MgCu3S2Te2 (C2, No. 5) by PBEsol => avg. distance from Cu to its 2 NNs 2.225 Å, avg. distance from Mg to its 2 NNs 2.411 Å
Cu3Ag3O2 (P1, No. 1) by r²SCAN => avg. distance from Cu to its 2 NNs 2.031 Å
Cs4Cu3AgO4 (Fmm2) by HSE06 => avg. distance from Cu to its 2 NNs 1.824 Å
AuCuGe4P4 (P2/c, No. 13) by r²SCAN => avg. distance from Cu to its 2 NNs 2.293 Å